DFT results

With PBEsol, we obtain for NbCo₃Si₄ (space group R3) a lowest optical phonon frequency at Γ (imaginary shown as negative) of 118.0 cm^-1.
With MACE-MPA-0 (machine-learned potential), we obtain for Ta₅Nb (space group P4/mmm) a lowest optical phonon frequency at Γ (imaginary shown as negative) of 51.36 cm^-1.